{"formula": "gas-phase dissociation Ta(NtBu)Br2 → TaBr2 + NtBu", "xc": "r²SCAN-D4//ωB97X-D3(BJ)", "remark": "not checked against measurements; a ground state's spin is unsure", "bond dissociation energy at 0 K [eV]": 6.12}
{"formula": "splitting of a free FeBr₂ molecule into neutral FeBr and Br fragments", "xc": "PBE0-D3(BJ)//ωB97X-D3(BJ)", "remark": "not checked against measurements; a ground state's spin is unsure", "bond dissociation energy at 0 K [eV]": 4.05}
{"formula": "the gas-phase dissociation LaCl3(NHMe2) → LaCl2(NHMe2) + Cl", "xc": "r²SCAN-D4//ωB97X-D3(BJ)", "remark": "not checked against measurements", "bond dissociation energy at 0 K [eV]": 5.58}
{"formula": "fragmentation of CoCl into cobalt and chlorine atoms in the vapor phase", "xc": "r²SCAN-D4//ωB97X-D3(BJ)", "remark": "not checked against measurements; the double hybrid and the other functionals disagree", "bond dissociation energy at 0 K [eV]": 3.96}
{"formula": "the gas-phase dissociation InMe2(NSi2H6) → InMe2 + NSi2H6", "xc": "ωB97M-V//ωB97X-D3(BJ)", "remark": "not checked against measurements", "bond dissociation energy at 0 K [eV]": 3.71}
{"formula": "gas-phase dissociation SiEt(NMe2)3 → Si(NMe2)3 + C2H5", "xc": "PBE0-D3(BJ)//ωB97X-D3(BJ)", "remark": "not checked against measurements", "bond dissociation energy at 0 K [eV]": 3.55}
{"formula": "the gas-phase dissociation B(NH2) → B + NH2", "xc": "ωB97M-V//ωB97X-D3(BJ)", "remark": "not checked against measurements", "bond dissociation energy at 0 K [eV]": 5.70}
{"formula": "the gas-phase dissociation CoF(CO) → Co(CO) + F", "xc": "CCSD(T)//ωB97X-D3(BJ)", "remark": "not checked against measurements", "bond dissociation energy at 0 K [eV]": 5.57}
{"formula": "the gas-phase dissociation Ga(acac) → Ga + acac", "case": "acac: acetylacetonato", "xc": "PBE0-D3(BJ)//ωB97X-D3(BJ)", "remark": "not checked against measurements", "bond dissociation energy at 0 K [eV]": 4.25}
{"formula": "gas-phase dissociation PH2(OMe) → PH2 + OCH3", "xc": "B2GP-PLYP-D3(BJ)//ωB97X-D3(BJ)", "remark": "not checked against measurements", "bond dissociation energy at 0 K [eV]": 3.33}
{"formula": "splitting of a free WH₂F₂ molecule into neutral WH₂F and F fragments", "xc": "CCSD(T)//ωB97X-D3(BJ)", "remark": "not checked against measurements; a ground state's spin is unsure", "bond dissociation energy at 0 K [eV]": 5.77}
{"formula": "the gas-phase dissociation Mo(O)Et → MoEt + O", "xc": "B2GP-PLYP-D3(BJ)//ωB97X-D3(BJ)", "remark": "not checked against measurements", "bond dissociation energy at 0 K [eV]": 6.28}
{"formula": "gas-phase dissociation GaHMe → GaMe + H", "xc": "B2GP-PLYP-D3(BJ)//ωB97X-D3(BJ)", "remark": "not checked against measurements", "bond dissociation energy at 0 K [eV]": 1.54}
{"formula": "the gas-phase dissociation WOF4 → WOF3 + F", "xc": "PBE0-D3(BJ)//ωB97X-D3(BJ)", "remark": "not checked against measurements", "bond dissociation energy at 0 K [eV]": 5.45}
{"formula": "gas-phase dissociation BMe(NMe2)2 → BMe(NMe2) + NMe2", "xc": "r²SCAN-D4//ωB97X-D3(BJ)", "remark": "not checked against measurements", "bond dissociation energy at 0 K [eV]": 4.24}
{"formula": "splitting of a free TaCl₄(NC₄H₈) molecule into neutral TaCl₃(NC₄H₈) and Cl fragments", "case": "ligand: pyrrolidino", "xc": "r²SCAN-D4//ωB97X-D3(BJ)", "remark": "not checked against measurements", "bond dissociation energy at 0 K [eV]": 4.04}
{"formula": "reaction ZrCl(NH₂)(g) → ZrCl(g) + NH₂(g)", "xc": "B2GP-PLYP-D3(BJ)//ωB97X-D3(BJ)", "remark": "not checked against measurements; a ground state's spin is unsure", "bond dissociation energy at 0 K [eV]": 4.54}
{"formula": "gas-phase dissociation Se(NMe2) → Se + NMe2", "xc": "B2GP-PLYP-D3(BJ)//ωB97X-D3(BJ)", "remark": "not checked against measurements", "bond dissociation energy at 0 K [eV]": 2.49}
{"formula": "the gas-phase dissociation Hmmp → CH3OCHC(CH3)2OH + H", "case": "parent molecule: 1-methoxy-2-methyl-2-propanol", "xc": "B2GP-PLYP-D3(BJ)//ωB97X-D3(BJ)", "remark": "not checked against measurements", "bond dissociation energy at 0 K [eV]": 4.00}
{"formula": "gas-phase dissociation RuMeCl2 → RuCl2 + CH3", "xc": "r²SCAN-D4//ωB97X-D3(BJ)", "remark": "not checked against measurements", "bond dissociation energy at 0 K [eV]": 1.95}
{"formula": "the gas-phase dissociation WHCl5 → WHCl4 + Cl", "xc": "r²SCAN-D4//ωB97X-D3(BJ)", "remark": "not checked against measurements", "bond dissociation energy at 0 K [eV]": 2.43}
{"formula": "reaction Si₂H₅(NiPr₂)(g) → SiH₂(NiPr₂)(g) + SiH₃(g)", "case": "parent molecule: (diisopropylamino)disilane", "xc": "CCSD(T)//ωB97X-D3(BJ)", "remark": "not checked against measurements", "bond dissociation energy at 0 K [eV]": 3.13}
{"formula": "the gas-phase dissociation SiMe(OSiH3) → Si(OSiH3) + CH3", "xc": "CCSD(T)//ωB97X-D3(BJ)", "remark": "not checked against measurements", "bond dissociation energy at 0 K [eV]": 3.15}
{"formula": "splitting of a free LaCl₂I molecule into neutral LaClI and Cl fragments", "xc": "B2GP-PLYP-D3(BJ)//ωB97X-D3(BJ)", "remark": "not checked against measurements", "bond dissociation energy at 0 K [eV]": 5.17}